Computed values

formula; symmetry; functional; density [g/cm³]; energy above competing phases [meV/atom]; cohesive energy [eV/atom]; states at Fermi level [per eV per atom]
Y5Pt2; C2/c; r2SCAN; 7.25; 3; 5.42; 1.08